First-principles data

K1 Mn1 Mo2 O8 (space group P-1) by r2SCAN+U -> average Bader volume per K atom 20.3 Å^3, average Bader volume per Mn atom 7.8 Å^3, average Bader volume per Mo atom 11.2 Å^3, average Bader volume per O atom 17.5 Å^3
ScZrC (space group P21/c) by r2SCAN meta-GGA -> average Bader volume per Sc atom 12.6 Å^3, average Bader volume per Zr atom 22.8 Å^3, average Bader volume per C atom 16.9 Å^3
Cu1 Nd1 O8 W2 (space group P-1) by r2SCAN meta-GGA -> average Bader volume per Nd atom 17.1 Å^3, average Bader volume per Cu atom 14.8 Å^3, average Bader volume per W atom 9.2 Å^3, average Bader volume per O atom 14.1 Å^3
Cr2 Ru1 Ta3 (space group P4/mmm) by r2SCAN meta-GGA -> average Bader volume per Ta atom 15.2 Å^3, average Bader volume per Cr atom 13.1 Å^3, average Bader volume per Ru atom 18.3 Å^3
As1 Ba3 N1 (space group Pnma) by r2SCAN+rVV10 -> average Bader volume per Ba atom 29.1 Å^3, average Bader volume per As atom 47.1 Å^3, average Bader volume per N atom 20.1 Å^3
Fe1 Ru1 Si1 V1 (space group F-43m) by r2SCAN meta-GGA -> average Bader volume per V atom 9.0 Å^3, average Bader volume per Fe atom 11.2 Å^3, average Bader volume per Ru atom 16.4 Å^3, average Bader volume per Si atom 12.1 Å^3
As3 Mg1 Rh6 Si1 (space group P-6m2) by r2SCAN meta-GGA -> average Bader volume per Mg atom 6.3 Å^3, average Bader volume per Rh atom 16.3 Å^3, average Bader volume per Si atom 9.5 Å^3, average Bader volume per As atom 16.6 Å^3
Ni17 Th2 (space group P6₃/mmc) by r2SCAN meta-GGA -> average Bader volume per Th atom 19.5 Å^3, average Bader volume per Ni atom 11.7 Å^3
In1 La4 Sb2 (space group I-42d) by r2SCAN+rVV10 -> average Bader volume per La atom 26.2 Å^3, average Bader volume per In atom 41.5 Å^3, average Bader volume per Sb atom 42.0 Å^3
Nb1 Pt1 Ru1 Ta1 (space group Pmmm) by r2SCAN meta-GGA -> average Bader volume per Ta atom 13.6 Å^3, average Bader volume per Nb atom 13.2 Å^3, average Bader volume per Ru atom 17.1 Å^3, average Bader volume per Pt atom 19.8 Å^3
Br1 O2 Pa1 (space group Cmcm) by r2SCAN+rVV10 -> average Bader volume per Pa atom 16.4 Å^3, average Bader volume per O atom 15.2 Å^3, average Bader volume per Br atom 38.4 Å^3
O6 Sc1 Ta1 Ti1 (space group P4₂nm) by r2SCAN meta-GGA -> average Bader volume per Sc atom 8.3 Å^3, average Bader volume per Ti atom 6.9 Å^3, average Bader volume per Ta atom 9.0 Å^3, average Bader volume per O atom 13.0 Å^3
CaFe(SO4)2 (space group C2/m) by r2SCAN+U -> average Bader volume per Ca atom 12.3 Å^3, average Bader volume per Fe atom 9.8 Å^3, average Bader volume per S atom 3.3 Å^3, average Bader volume per O atom 15.0 Å^3
Al1 Ba3 In2 (space group P2₁/c) by r2SCAN meta-GGA -> average Bader volume per Ba atom 34.6 Å^3, average Bader volume per In atom 47.6 Å^3, average Bader volume per Al atom 36.7 Å^3
Bi1 Rb2 Te2 (space group Cmc2₁) by r2SCAN+rVV10 -> average Bader volume per Rb atom 31.0 Å^3, average Bader volume per Bi atom 39.3 Å^3, average Bader volume per Te atom 54.6 Å^3
Ba1 Ca1 Pd4 Sn2 (space group P-6m2) by r2SCAN meta-GGA -> average Bader volume per Ba atom 28.6 Å^3, average Bader volume per Ca atom 14.1 Å^3, average Bader volume per Pd atom 23.7 Å^3, average Bader volume per Sn atom 25.6 Å^3
I2Cl (space group C2) by r2SCAN+rVV10 -> average Bader volume per I atom 40.9 Å^3, average Bader volume per Cl atom 29.4 Å^3
Ir1 S6 Te2 (space group C2/m) by r2SCAN+rVV10 -> average Bader volume per Ir atom 15.5 Å^3, average Bader volume per Te atom 20.2 Å^3, average Bader volume per S atom 24.8 Å^3
C₁₁H₉FN₂O₃ (space group P-1) by r2SCAN+rVV10 -> average Bader volume per C atom 8.8 Å^3, average Bader volume per H atom 5.6 Å^3, average Bader volume per O atom 15.3 Å^3, average Bader volume per N atom 15.6 Å^3, average Bader volume per F atom 16.1 Å^3
B2 Co2 La3 N3 (space group I4/mmm) by r2SCAN meta-GGA -> average Bader volume per La atom 19.0 Å^3, average Bader volume per Co atom 11.9 Å^3, average Bader volume per B atom 6.6 Å^3, average Bader volume per N atom 15.1 Å^3
Cd2TeO5 (space group C2/c) by r2SCAN meta-GGA -> average Bader volume per Cd atom 14.8 Å^3, average Bader volume per Te atom 8.6 Å^3, average Bader volume per O atom 13.0 Å^3
Fe3 Mo1 Ti4 (space group P4/mmm) by r2SCAN meta-GGA -> average Bader volume per Ti atom 9.7 Å^3, average Bader volume per Mo atom 19.7 Å^3, average Bader volume per Fe atom 16.5 Å^3
Al3 Ta1 Ti4 (space group P4/mmm) by r2SCAN meta-GGA -> average Bader volume per Ti atom 12.6 Å^3, average Bader volume per Ta atom 24.4 Å^3, average Bader volume per Al atom 18.8 Å^3
Li4AuTl3 (space group P4/mmm) by r2SCAN meta-GGA -> average Bader volume per Li atom 3.7 Å^3, average Bader volume per Au atom 31.2 Å^3, average Bader volume per Tl atom 35.3 Å^3